formula	symmetry	theory	second-order elastic constant C44 [GPa]	VRH Poisson's ratio	speed of sound (longitudinal, polycrystalline) [km s⁻¹]	aggregate shear-wave velocity V_S [km s⁻¹]	Debye temperature from elastic constants [K]
W₂YB₆	P6/mmm, #191	MACE-MPA-0 (machine-learned potential)	152.1	0.215	6.722	4.049	628.3
Ti₃TaGe₂	I4mm, #107	PET-OMAD-S (machine-learned potential)	62.53	0.332	5.150	2.582	343.6